AgGaP2S6 (C2); r²SCAN with spin–orbit coupling; intrinsic Seebeck coefficient at 900 K with DOS scattering: -706 μV/K
SrB2Se4 (Cc); r²SCAN; high-frequency dielectric constant: 5.29; ε0 − ε∞: 5.85; optical refractive index: 2.30; birefringence magnitude: 0.168; sub-bandgap reflectance: 0.155; optical polarizability: 23.2 Å³ per formula unit
alpha-LiNOSi; r²SCAN; electron Fröhlich coupling constant: 1.49; Eb (electron polaron): 149 meV; polaron mass for electrons: 0.67 m0; αh: 3.56; hole polaron stabilization energy: 367 meV; hole polaron effective mass: 6.8 m0
tetragonal lead titanate (P4mm); r²SCAN; isochoric specific heat capacity (298 K): 0.331 J g⁻¹ K⁻¹